Simulation summary

Ga3AlP4 (space group P-4m2), at the lattice parameters of Ga3AlAs4
functional: HSE06 hybrid DFT
theoretical E_gap: 2.05 eV